Simulation summary

orthorhombic Zn(OH)F (space group Pnma, orthorhombic)
functional: derived from HSE06, and from the study of self-trapping (r2SCAN, with the carrier's self-interaction removed), with any spin-orbit correction
calculated bandgap with any SOC correction, minus the depth of the hole polaron level: 3.07 eV